At the r2SCAN (our DFT code, on a learned potential's structure) level, a (11-23) grain boundary in Ru with C for its tight atom shows an area-specific resistance (ASR) of 0.777 fΩ m².

At the r2SCAN (CP2K, on a learned potential's structure, mesh ang: 28, transmission mesh ang: 130) level, a Σ13(510) grain boundary in W with Cl in hole 1 shows an area-specific resistance (ASR) of 1.889 fΩ m².

According to LDA (SIESTA, on a learned potential's structure, single-ζ), a Σ13(134) GB in Mo has an area-specific resistance (ASR) of 0.704 fΩ m².

According to LDA (CP2K, unrelaxed, basis: double-ζ polarised, mesh ang: 28, transmission mesh ang: 130), a grain boundary on the (10-14) plane in Ru has an area-specific resistance (ASR) of 0.596 fΩ m².